hydroxylated (-111) surface of monoclinic HfO2 with 2.3 terminal and 2.3 bridging OH groups per nm², surface O atom (bonded to 2 Hf, and to Si of the adsorbate; 0.6 Å below the adsorbate-free surface's top heavy atom) beside the adsorbed product of the step O-H* + SiMe3(NMe2) → O-SiMe3* + HNMe2, θ = 0.76 nm⁻² by r2SCAN on r2SCAN+rVV10 geometries (remark: the product may have lower forms) → O Bader charge (ground state) -1.49 e, net Bader charge of the core-ionized oxygen atom, core-hole charge included -0.88 e